Computed values

1. rock-salt MgO, substitutional Ti on the Mg site, charge +2: HSE06 interatomic separation r(Ti-O) for the 6 O atoms closest to Ti 1.98 angstrom, longitudinal force constant ΦL(Ti–O) for the 6 O atoms nearest to Ti 3.2 eV/Å²
2. beta-Ga2O3 (space group C2/m), substitutional N on the O site, on the O site with 3 Ga neighbours at a mean 1.91 Å, net spin 1 μB at charge +2 and 0 μB at charge +1, in a metastable form at charge +1: r²SCAN (remark: the host also self-traps holes; from an extrapolated curve; such barriers missed their lab check, and real ones can be far lower) classical hole capture barrier at charge +1 from the configuration coordinate diagram 0.04 eV, Eb (Marcus), hole capture, q = +1 0.02 eV
3. amorphous In-Ga-Zn oxide (In:Ga:Zn = 4:1:1), O atom (bonded to 2 In and 1 Ga; 1.77 Å from the defect) at interstitial H (charge +1; as a hydroxyl; nearest metals Ga at 2.4 Å, In at 2.6 Å, In at 2.6 Å, In at 2.9 Å and Ga at 3.2 Å): r²SCAN (remark: not checked against measurements; a learned potential made the glass; without the cell's charged background, about 0.2 eV higher per unit of positive charge; with the core hole its sign may differ) O 1s binding energy shift without final-state effects, relative to the O average in the defect-free film -0.23 eV, initial-state chemical shift of the O 1s XPS binding energy from the same atom's defect-free value 0.29 eV
4. bare amorphous Al2O3 substrate, Si atom (in Cl2Si; bonded to 2 Cl, and to 2 O of the surface) of reacted SiCl4 (split into Cl2Si (on O) and 2 × Cl (on Al)), coverage 0.90 per nm²: r2SCAN ΔSCF on r2SCAN+rVV10 geometries (remark: not checked against measurements; one small patch, and a learned potential made the glass; other products may be lower) Si 2p3/2 CLS relative to Si coordinated to 4 Cl in an isolated SiCl4 molecule -0.47 eV, initial-state component of the Si 2p3/2 binding energy shift with respect to Si coordinated by 4 Cl atoms in gaseous SiCl4 0.13 eV, core-hole screening part of the Si 2p3/2 CLS relative to Si coordinated to 4 Cl in an isolated SiCl4 molecule -0.60 eV
5. a free-standing (110) film of 4 cation layers cut from tetragonal (P42/nmc) ZrO2, indexed on a 3.6 × 3.6 × 5.2 Å cell, with 2 × (O replaced by 2 F) on each face per 26 Å² cell: PBEsol on r2SCAN+rVV10 geometries (remark: not checked against measurements; the film left that phase as it relaxed, and what it became depends on the search) area-normalized excess energy ΔE/2A (average of both faces, relative to the crystal and free HF and H2O at 0 K) -1.408 J/m^2, energy measured from bulk monoclinic (P21/c) and reservoirs of free HF and H2O at 0 K -502.5 meV per cation, absolute vacuum-level difference between the two surfaces 0.00 eV
6. Si(100)-(2×1), with one H on each dimer atom, etch step (*Si)2(*SiH)SiH + HCl(g) → (*Si)(*SiH)SiHCl + *SiH (HCl breaking the Si-Si back bond; doped with As; As in place of a subsurface Si, two bonds from the site), 1.18 nm² cell: r2SCAN+rVV10 (remark: a state is metallic, and so sensitive to the k-mesh) ZPE correction to the reactant adsorption energy 0.03 eV
7. ZnInGaO4 (space group R3m), Ag in an interstitial position: G0W0 from r2SCAN + r2SCAN relaxation energies (remark: a lower state may be missing; less sure for a partly filled d or f shell; the host's gap may be too narrow; not converged with the cell's size; not checked against measurements) charge-state transition level (+/2+) referenced to the VBM 0.83 eV
8. PdBi (space group P21/c), r2SCAN structure, axes a < c < b: PBEsol + Boltzmann transport with a constant relaxation time (remark: the same calculation in r2SCAN missed its lab check on Hall coefficients for a constant mean free path) low-field ordinary Hall constant at 295 K, averaged over field directions (positive if hole-like) 0.653 ×10⁻¹⁰ m³/C
9. β-Si3N4(0001) termination carrying 6.0 NH2 + 6.0 NH per nm², Cl atom (in Cl3Hf; bonded to Hf) of the adsorbed product of the step N-H* + HfCl4 → N-HfCl3* + HCl, coverage 0.67 per nm²: PBEsol ΔSCF on r2SCAN+rVV10 geometries (remark: its lab check passed, but had no case like this; the product may have lower forms) Cl 2p3/2 XPS binding energy referred to the vacuum level of the surface before adsorption and calibrated to a single measured peak 202.17 eV
10. gaseous (diethylamino)silane (SiH3(NEt2)), C atom (bonded to 3 H and C; one of 2 alike), isolated molecule: PBEsol ΔSCF on r2SCAN+rVV10 geometries C 1s binding energy (referenced to the vacuum level, calibrated to one measured line) 290.51 eV, C 1s CLS relative to C coordinated to 4 H in an isolated CH4 molecule -0.33 eV
11. wurtzite AlN (space group P63mc), substitutional Sn on the Al site, net spin 0 μB at charge +1 and 1 μB at charge 0: HISS (remark: one charge is never the lowest (negative U); such values missed their lab check) vertical optical emission energy, conduction band to defect, charge +1 before capture 0.21 eV, vertical optical transition energy for electron ionization at q = 0 2.59 eV, Eem for hole capture at q = 0 (vertical, if radiative) 4.03 eV, optical ionization energy (vertical) for hole detrapping from charge +1 6.41 eV
12. Si2ON2 (space group Cmc21), Hf on Si's site: r²SCAN QTAIM charge of the Hf atom with the defect in the 0 charge state 2.48 e, QTAIM charge of the Hf atom with the defect in the -2 charge state 2.33 e
13. gaseous ZrF3(NCMe), name: (acetonitrile)trifluorozirconium: ωB97M-V//ωB97X-D3(BJ) (remark: not checked against measurements) electron affinity (adiabatic, anion rearranged) 2.53 eV
14. PdAl (space group P213), randomly placed Pd atoms on Al sites, 6.2 per 100 lattice sites, or 12% of the Al sites, atoms at rest, averaged over directions: PBEsol + Kubo-Greenwood (remark: not checked against measurements) electrical resistivity in the T → 0 limit 55.3 micro-ohm cm, residual electrical resistivity normalized by defect concentration 8.8 μΩ cm per % of sites
15. gaseous Fe(CO)2, name: dicarbonyliron: PBE0-D3(BJ)//ωB97X-D3(BJ) adiabatic ionization energy 6.41 eV
16. gaseous Mo(MeCp)(NO)⁺, doublet, cation of: (methylcyclopentadienyl)(nitrosyl)molybdenum: ωB97X-D3(BJ) ZPE 3.307 eV